Computed values

* a Si vacancy with 3 N in place of 3 C beside it near the interface of SiO2 on the polar faces of 4H-SiC, 3.2 Å into the 4H-SiC from interface 1, the Si face, (0001), of 4H-SiC against SiO2: TASK (remark: one site in one model; shallow levels aren't counted) lowest-formation-energy charge state with the Fermi level at the valence band edge of 4H-SiC 0.00 e, equilibrium defect charge with E$_F$ aligned to the bottom of the conduction band of 4H-SiC -1 e